DFT results

At the DFT-HSE06 level, CsAsS3 [Immm] shows a shear modulus (Hill average) of 3.04 GPa, a Young's modulus (Hill average) of 7.97 GPa, a Poisson's ratio (Hill average) of 0.309, a longitudinal speed of sound in a polycrystal of 1.934 km/s, a transverse speed of sound in a polycrystal of 1.017 km/s and an elastic Debye temperature of 104.2 K.
According to PET-OMat-S (machine-learned potential), SrNiSnPb2 [I4mm] has a shear modulus (Hill average) of 13.13 GPa, a Young's modulus (Hill average) of 36.04 GPa, an elastic constant C11 of 71.38 GPa, an elastic constant C12 of 38.97 GPa, an elastic constant C13 of 33.86 GPa and an elastic constant C33 of 68.81 GPa.
According to PET-MAD-S 1.6 (machine-learned potential), Ru2GeSi [P21] has a shear modulus (Hill average) of 68.82 GPa, a Young's modulus (Hill average) of 179.9 GPa, a Poisson's ratio (Hill average) of 0.307, a longitudinal speed of sound in a polycrystal of 5.202 km/s, a transverse speed of sound in a polycrystal of 2.744 km/s and an elastic Debye temperature of 381.2 K.
At the SevenNet-l3i5 (machine-learned potential) level, Pd8CuIn2 [C2/m] shows a shear modulus (Hill average) of 29.69 GPa, a Young's modulus (Hill average) of 82.74 GPa, a Poisson's ratio (Hill average) of 0.394, a longitudinal speed of sound in a polycrystal of 3.973 km/s, a transverse speed of sound in a polycrystal of 1.665 km/s and an elastic Debye temperature of 221.9 K.
At the DFT-HSE06 level, ordered Hf2Ni2AlSb0.5As0.5 [I-4] shows a shear modulus (Hill average) of 86.97 GPa, a Young's modulus (Hill average) of 216.7 GPa, an energy of mixing from Hf2Ni2AlSb and Hf2Ni2AlAs in the I-42d structure of 8.069 meV/atom, a Poisson's ratio (Hill average) of 0.246, a longitudinal speed of sound in a polycrystal of 5.180 km/s and a transverse speed of sound in a polycrystal of 3.007 km/s.
At the SevenNet-l3i5 (machine-learned potential) level, ordered Hf0.5Zr0.375Ti0.125 [Pmn21] shows a shear modulus (Hill average) of 23.32 GPa, a Young's modulus (Hill average) of 64.89 GPa, a Poisson's ratio (Hill average) of 0.391, a longitudinal speed of sound in a polycrystal of 3.676 km/s, a transverse speed of sound in a polycrystal of 1.553 km/s and an elastic Debye temperature of 185.9 K.
At the DFT-r2SCAN level, ordered Sc0.2In0.4Al0.4N [Cm] shows a shear modulus (Hill average) of 70.92 GPa, a Young's modulus (Hill average) of 186.1 GPa, a Poisson's ratio (Hill average) of 0.312, a longitudinal speed of sound in a polycrystal of 7.158 km/s, a transverse speed of sound in a polycrystal of 3.742 km/s and an elastic Debye temperature of 529.1 K.
According to PET-MAD-S 1.6 (machine-learned potential), ordered Sr0.5Ca1.5Zn [P4mm] has a shear modulus (Hill average) of 17.05 GPa, a Young's modulus (Hill average) of 41.14 GPa, an elastic constant C11 of 47.95 GPa, an elastic constant C12 of 8.90 GPa, an elastic constant C13 of 14.07 GPa and an elastic constant C33 of 40.12 GPa.
At the PET-OMat-S+D3(BJ) (machine-learned potential) level, Mg2TiGeN4 [Pmn21] shows a shear modulus (Hill average) of 67.02 GPa, a Young's modulus (Hill average) of 174.5 GPa, a highest zone-centre vibration of the computed cell of 762.5 cm⁻¹, a Poisson's ratio (Hill average) of 0.302, a longitudinal speed of sound in a polycrystal of 7.809 km/s and a transverse speed of sound in a polycrystal of 4.159 km/s.
According to PET-OMat-S (machine-learned potential), Cr12Pd3Rh [Fm-3] has a shear modulus (Hill average) of 62.26 GPa, a Young's modulus (Hill average) of 159.1 GPa, a highest zone-centre vibration of the computed cell of 263.2 cm⁻¹, an energy of mixing from Cr3Rh and Cr3Pd in the Pm-3n structure of 2.069 meV/atom, a Poisson's ratio (Hill average) of 0.278 and a longitudinal speed of sound in a polycrystal of 4.837 km/s.
At the MACE-MPA-0 (machine-learned potential) level, WCo4Rh4 [Cm] shows a shear modulus (Hill average) of 115.7 GPa, a Young's modulus (Hill average) of 298.8 GPa, a highest zone-centre vibration of the computed cell of 230.2 cm⁻¹, a Poisson's ratio (Hill average) of 0.291, a longitudinal speed of sound in a polycrystal of 5.779 km/s and a transverse speed of sound in a polycrystal of 3.138 km/s.
According to PET-OMat-S (machine-learned potential), SrAuAg [Pnma] has a shear modulus (Hill average) of 15.05 GPa, a Young's modulus (Hill average) of 40.75 GPa, a Poisson's ratio (Hill average) of 0.354, a longitudinal speed of sound in a polycrystal of 2.807 km/s, a transverse speed of sound in a polycrystal of 1.335 km/s and an elastic Debye temperature of 151.5 K.
According to MACE-MPA-0+D3(BJ) (machine-learned potential), Rb2InGaAs2O [Cm] has a shear modulus (Hill average) of 17.42 GPa, a Young's modulus (Hill average) of 44.57 GPa, a highest zone-centre vibration of the computed cell of 586.4 cm⁻¹, an energy of mixing from Rb2In2As2O and Rb2Ga2As2O in the C2/m structure of -0.858 meV/atom, a Poisson's ratio (Hill average) of 0.280 and a longitudinal speed of sound in a polycrystal of 3.413 km/s.
At the PET-OMat-S (machine-learned potential) level, V3SiGe5 [C2] shows a shear modulus (Hill average) of 97.94 GPa, a Young's modulus (Hill average) of 237.9 GPa, a highest zone-centre vibration of the computed cell of 348.9 cm⁻¹, an energy of mixing from VSi2 and VGe2 in the P6422 structure of 19.76 meV/atom, a Poisson's ratio (Hill average) of 0.214 and a longitudinal speed of sound in a polycrystal of 6.236 km/s.
According to DFT-r2SCAN, HfScMn4Al8 [P4/mmm] (remark: doubtful) has a shear modulus (Hill average) of 76.89 GPa, a Young's modulus (Hill average) of 183.1 GPa, a highest zone-centre vibration of the computed cell of 392.1 cm⁻¹, an orbital moment of the most magnetic element of 0.029 μB, an energy of mixing from ScMn2Al4 and HfMn2Al4 in the I4/mmm structure of 6.985 meV/atom and a Poisson's ratio (Hill average) of 0.191.
At the SevenNet-l3i5 (machine-learned potential) level, Hg3S2Se [Cc] shows a shear modulus (Hill average) of 13.28 GPa, a Young's modulus (Hill average) of 36.42 GPa, a Poisson's ratio (Hill average) of 0.371, a longitudinal speed of sound in a polycrystal of 2.980 km/s, a transverse speed of sound in a polycrystal of 1.350 km/s and an elastic Debye temperature of 148.7 K.
At the MACE-MPA-0 (machine-learned potential) level, CdHfTiO5 [Cmc21] shows a shear modulus (Hill average) of 48.49 GPa, a Young's modulus (Hill average) of 130.4 GPa, a highest zone-centre vibration of the computed cell of 720.5 cm⁻¹, a Poisson's ratio (Hill average) of 0.344, a longitudinal speed of sound in a polycrystal of 5.702 km/s and a transverse speed of sound in a polycrystal of 2.778 km/s.
At the PET-OMAD-S+D3(BJ) (machine-learned potential) level, Ca2MgAsSb [Cmc21] shows a shear modulus (Hill average) of 27.63 GPa, a Young's modulus (Hill average) of 68.58 GPa, a Poisson's ratio (Hill average) of 0.241, a longitudinal speed of sound in a polycrystal of 4.562 km/s, a transverse speed of sound in a polycrystal of 2.664 km/s and an elastic Debye temperature of 298.1 K.
At the PET-MAD-S 1.6 (machine-learned potential) level, Mg2GaGe [P21/m] shows a shear modulus (Hill average) of 30.13 GPa, a Young's modulus (Hill average) of 76.57 GPa, a Poisson's ratio (Hill average) of 0.271, a longitudinal speed of sound in a polycrystal of 4.868 km/s, a transverse speed of sound in a polycrystal of 2.730 km/s and an elastic Debye temperature of 335.4 K.
At the DFT-HSE06 level, ScBiO4 [Cmmm] shows a shear modulus (Hill average) of 83.80 GPa, a Young's modulus (Hill average) of 216.2 GPa, a Poisson's ratio (Hill average) of 0.290, a longitudinal speed of sound in a polycrystal of 6.402 km/s, a transverse speed of sound in a polycrystal of 3.482 km/s and an elastic Debye temperature of 495.3 K.
According to PET-OMAD-S (machine-learned potential), CsKTe3 [Cmc21] has a shear modulus (Hill average) of 8.09 GPa, a Young's modulus (Hill average) of 20.81 GPa, a highest zone-centre vibration of the computed cell of 157.6 cm⁻¹, a Poisson's ratio (Hill average) of 0.287, a longitudinal speed of sound in a polycrystal of 2.416 km/s and a transverse speed of sound in a polycrystal of 1.321 km/s.
At the PET-OMat-S (machine-learned potential) level, CuFeCoSn2 [Pmma] shows a shear modulus (Hill average) of 58.66 GPa, a Young's modulus (Hill average) of 146.2 GPa, a highest zone-centre vibration of the computed cell of 276.8 cm⁻¹, a Poisson's ratio (Hill average) of 0.246, a longitudinal speed of sound in a polycrystal of 4.456 km/s and a transverse speed of sound in a polycrystal of 2.585 km/s.
At the SevenNet-0 (machine-learned potential) level, YAgS2 [P2/m] shows a shear modulus (Hill average) of 14.45 GPa, a Young's modulus (Hill average) of 39.46 GPa, a Poisson's ratio (Hill average) of 0.365, a longitudinal speed of sound in a polycrystal of 3.868 km/s, a transverse speed of sound in a polycrystal of 1.783 km/s and an elastic Debye temperature of 207.8 K.
According to PET-OMAD-S (machine-learned potential), CaYAuGe [F-43m] has a shear modulus (Hill average) of 35.34 GPa, a Young's modulus (Hill average) of 90.39 GPa, an elastic constant C11 of 114.2 GPa, an elastic constant C12 of 45.10 GPa, an elastic constant C44 of 35.89 GPa and a Poisson's ratio (Hill average) of 0.279.
According to PET-OMat-S+D3(BJ) (machine-learned potential), Y2ScH3I6 [Cm] has a shear modulus (Hill average) of 16.77 GPa, a Young's modulus (Hill average) of 42.58 GPa, a highest zone-centre vibration of the computed cell of 1014 cm⁻¹, an energy of mixing from ScHI2 and YHI2 in the R3m structure of 6.252 meV/atom and a Poisson's ratio (Hill average) of 0.269.
According to Stillinger-Weber (force field), ordered Cd0.8Hg0.2S0.4Te0.2Se0.4 [Cm] has a shear modulus (Hill average) of 28.32 GPa, a Young's modulus (Hill average) of 72.31 GPa, a highest zone-centre vibration of the computed cell of 358.0 cm⁻¹, an energy of mixing from Cd4HgS2Se3 and Cd4HgS2Te3 in the Cm structure of 11.17 meV/atom, a Poisson's ratio (Hill average) of 0.277 and a longitudinal speed of sound in a polycrystal of 3.911 km/s.
At the PBE0 level, CsTiTeSe [Cc] shows a shear modulus (Hill average) of 5.07 GPa, a Young's modulus (Hill average) of 13.28 GPa, a highest zone-centre vibration of the computed cell of 345.9 cm⁻¹, a largest spin moment on one atom of 0.906 μB, an energy of mixing from CsTiTe2 and CsTiSe2 in the C2/c structure of 2.596 meV/atom and a Poisson's ratio (Hill average) of 0.309.
At the DFT-PBEsol level, YS2 [P-1] shows a shear modulus (Hill average) of 30.34 GPa, a Young's modulus (Hill average) of 80.46 GPa, a Poisson's ratio (Hill average) of 0.326, a longitudinal speed of sound in a polycrystal of 5.541 km/s, a transverse speed of sound in a polycrystal of 2.816 km/s and an elastic Debye temperature of 334.6 K.
At the PET-OMat-S (machine-learned potential) level, NiPtSi2 [Pmn21] shows a shear modulus (Hill average) of 63.98 GPa, a Young's modulus (Hill average) of 170.5 GPa, an energy of mixing from NiSi and PtSi in the Pnma structure of 17.93 meV/atom, a Poisson's ratio (Hill average) of 0.332, a longitudinal speed of sound in a polycrystal of 5.231 km/s and a transverse speed of sound in a polycrystal of 2.622 km/s.
According to PET-OMAD-S (machine-learned potential), ScAg2Zn [P4mm] has a shear modulus (Hill average) of 30.99 GPa, a Young's modulus (Hill average) of 83.69 GPa, an elastic constant C11 of 104.8 GPa, an elastic constant C12 of 89.70 GPa, an elastic constant C13 of 83.29 GPa and an elastic constant C33 of 118.3 GPa.
At the PET-OMat-S (machine-learned potential) level, Pt2AuAg3 [P-3m1] shows a shear modulus (Hill average) of 42.22 GPa, a Young's modulus (Hill average) of 115.2 GPa, an elastic constant C11 of 230.8 GPa, an elastic constant C12 of 110.7 GPa, an elastic constant C13 of 97.78 GPa and an elastic constant C33 of 208.3 GPa.
At the PET-MAD-S 1.6 (machine-learned potential) level, La4PtAu3Ge8 [Cm] shows a shear modulus (Hill average) of 24.93 GPa, a Young's modulus (Hill average) of 67.67 GPa, a highest zone-centre vibration of the computed cell of 213.1 cm⁻¹, an energy of mixing from LaPtGe2 and LaAuGe2 in the Cmcm structure of 2.849 meV/atom, a Poisson's ratio (Hill average) of 0.357 and a longitudinal speed of sound in a polycrystal of 3.512 km/s.